At the r²SCAN level, HfSrAs2O8 (space group #164) shows an E_f of -2.4 eV atom⁻¹. At the PBEsol level, RuMn2C6As6 (space group #162) shows an E_f of 1.4 eV atom⁻¹. According to HSE06, CuTiGeSi (space group #129) has an E_f of -0.4 eV atom⁻¹. According to MACE-MPA-0 (machine-learned potential), the scandium aluminum tantalum oxide ScAlTa2O8 (space group #44) has an E_f of -3.2 eV atom⁻¹.